DFT (PBEsol) run on Ga₆K (#221) finished: E_f = 0.08 eV/atom
EAM (force field) run on Co4NiAl5 (P4/mmm) finished: lowest zone-center optical phonon frequency (negative if imaginary) = 78.59 cm-1
DFT (PBEsol) run on Mn₃Fe₇ (#156) finished: volume per atom = 9.9 A^3/atom
BEEF-vdW run on ordered Ta₀.₈Nb₀.₂Se₂ (#8) finished: E_f = -0.78 eV/atom